La2AgSn2, (100) slab, around 8 Å in thickness, indices relative to the ordered structure's axes / LDA / electronic density of states near the Fermi level (within about 0.2 eV) 0.777 states/eV per atom
ZnCdSn2S2Cl4 (C2/m) / evGW0@r2SCAN / calculated band gap 3.83 eV
ScRh6Ga5 (Cmmm), (010) surface, 19.2 Å film / r²SCAN / vacuum work function 4.95 eV
FeIr2Rh (Pmm2) / r²SCAN (remark: not the ground state) / magnetic moment per atom 0.82 μ_B/atom